DFT results

Task: estimate the r2SCAN result for ErBi15Nb16O64 [P1].
Answer: cell volume per atom 14 Å^3/atom

Task: estimate the r2SCAN result for alpha-BaHf(PO4)2.
Answer: heat of formation -3.1 eV per atom

Q: What does r2SCAN give for SrHfZr2N4 [R3m]?
A: The incompressibility is 208 GPa.

Q: What does r2SCAN give for Rb2Ba6Sb5HO [I4/mcm]?
A: The cell volume per atom is 37 Å^3/atom.